Simulation summary

L12 Cu3Pt
functional: r2SCAN + spin-orbit coupling
remark: not checked against measurements
A_FS (sum of spin-up and spin-down): 34.4 Å⁻²
v_F (Fermi-surface average): 7.61 ×10⁵ m/s
N(E_F): 0.458 states/(eV atom)

ordered PtCd0.5Zn0.5 (P4/mmm)
functional: RPBE
remark: not checked against measurements
A_FS (sum of spin-up and spin-down): 25.3 Å⁻²
v_F (Fermi-surface average): 11.3 ×10⁵ m/s
N(E_F): 0.255 states/(eV atom)

SrAg5 (P6/mmm)
functional: r2SCAN + spin-orbit coupling
remark: not checked against measurements
A_FS (sum of spin-up and spin-down): 25.5 Å⁻²
v_F (Fermi-surface average): 10.2 ×10⁵ m/s
N(E_F): 0.357 states/(eV atom)

hcp Mg
functional: RPBE
remark: not checked against measurements
A_FS (sum of spin-up and spin-down): 31.6 Å⁻²
v_F (Fermi-surface average): 11.5 ×10⁵ m/s
N(E_F): 0.428 states/(eV atom)

Pd2Nb (Immm)
functional: r2SCAN + spin-orbit coupling
remark: not checked against measurements
A_FS (sum of spin-up and spin-down): 35.9 Å⁻²
v_F (Fermi-surface average): 6.16 ×10⁵ m/s
N(E_F): 0.589 states/(eV atom)

NiSi (Pmmn), axes labelled so that a is shorter than b
functional: DFT-PBEsol
remark: not checked against measurements
A_FS (sum of spin-up and spin-down): 23.5 Å⁻²
v_F (Fermi-surface average): 6.89 ×10⁵ m/s
N(E_F): 0.270 states/(eV atom)

LuSi (Cmcm)
functional: DFT-HSE06
remark: not checked against measurements
A_FS (sum of spin-up and spin-down): 19.1 Å⁻²
v_F (Fermi-surface average): 6.74 ×10⁵ m/s
N(E_F): 0.363 states/(eV atom)

Pd2MgCa2 (Immm)
functional: LAK
remark: not checked against measurements
A_FS (sum of spin-up and spin-down): 21.5 Å⁻²
v_F (Fermi-surface average): 7.85 ×10⁵ m/s
N(E_F): 0.406 states/(eV atom)